First-principles data

Zr<sub>3</sub>Co<sub>2</sub>CuAl<sub>3</sub> (11-21) surface (space group P-62m), CuAl-terminated, with Zr beneath by r2SCAN → work function 4.38 eV
TaMoC (space group P4/nmm), (110) surface, ending in TaMoC over TaMoC by r2SCAN → work function 4.43 eV
TiCrP (10-10) surface (space group P-62m), Ti-terminated, with P beneath by r2SCAN → work function 4.06 eV
Sc3GeS2 (space group Immm), (103) surface, ending in Sc3GeS2 over Sc3GeS2 by r2SCAN → work function 3.40 eV